First-principles data

compound  symmetry  system  method  result
trigonal sodium cerium phosphide (Na$_2$CeP$_2$)  P-3m1, No. 164  -  r²SCAN  energy above hull (E$_{hull}$) 43 meV per atom; cohesive energy E$_c$ 3.54 eV per atom; mass per unit volume 3.46 g cm⁻³
cubic zirconium rhodium nitride (Zr$_4$Rh$_2$N)  Fd-3m, No. 227  -  r²SCAN  volume-specific absorption cross-section σ$_{abs}$/V of a small sphere in H₂O (400–700 nm) 13 μm²/μm³; volume-specific absorption cross-section σ$_{abs}$/V of a small sphere in H₂O (700–1350 nm) 5.6 μm²/μm³
C6H13O3P  P21/m  -  r2SCAN+rVV10  d$_{NN}$(H–O) 1.01 Å; d$_{NN}$(C–H) 1.09 Å; d$_{NN}$(P–O) 1.52 Å
cubic Sc-Fe-Sn compound Sc$_{12}$Fe$_6$Sn  Im-3, No. 204  119Sn Mössbauer resonance  r²SCAN  Sn Mössbauer shift δ (w.r.t. CaSnO$_3$ or SnO$_2$) 1.61 mm/s; QS(Sn) 0.00 mm/s
rhombohedral cadmium molybdenum fluoride (CdMoF$_6$)  R-3, No. 148  -  r2SCAN+U  absolute difference between majority- and minority-spin VBM energies 2.66 eV; opposite-spin conduction band edge above the CBM 1.14 eV
Na2BaAl4Si4O16  Iba2  -  r²SCAN  Ba quadrupolar coupling magnitude 34.6 MHz; Ba NQR frequency ν$_{NQR}$ (highest line) 17.4 MHz
trigonal rubidium bismuth manganese chloride (RbBiMnCl$_6$)  P-31c, No. 163  -  r2SCAN+U+rVV10  average QTAIM charge of Rb 0.88 e; average QTAIM charge of Bi 1.77 e; average QTAIM charge of Mn 1.46 e; average QTAIM charge of Cl -0.69 e
orthorhombic cesium uranium titanium telluride (CsUTiTe$_5$)  Pmma, No. 51  -  r2SCAN+rVV10  Ti quadrupolar coupling magnitude 17.3 MHz; Ti NQR frequency ν$_{NQR}$ (highest line) 3.70 MHz
rhombohedral Ag$_3$NiSb$_3$S$_8$  R-3m, No. 166  -  r²SCAN  number of 5p electrons per antimony atom in filled states 2.3; number of 3p electrons per sulfur atom in filled states 4.7; occupied S 3p band center relative to the Fermi level -3.51 eV
Rb3Tl2InCl6  C2/m  -  r2SCAN+rVV10  CBM effective mass 0.51 mₑ
triclinic C$_{46}$H$_{26}$Cl$_6$  P-1, No. 2  -  r2SCAN+rVV10  energy above hull (E$_{hull}$) 183 meV per atom; cohesive energy E$_c$ 5.42 eV per atom; mass per unit volume 1.52 g cm⁻³
tetragonal tantalum iron boride (Ta$_2$FeB$_2$)  P4/mbm, No. 127  -  r²SCAN  calculated band gap with SOC 0.00 eV